First-principles data

Formula	Symmetry	System	Functional	Thermopower at 300 K for electron doping of 10²⁰ cm⁻³ within the constant scattering time approximation [uV/K]	S (p-type, 10²⁰ cm⁻³, 300 K, constant τ) [uV/K]
ScAsTe	No. 62	temperature: 300, doping: 20	a constant relaxation time in r2SCAN with spin-orbit coupling	-121	123
ThOs$_4$B$_4$	No. 86	temperature: 300, doping: 20	a constant relaxation time in r2SCAN with spin-orbit coupling	-81	85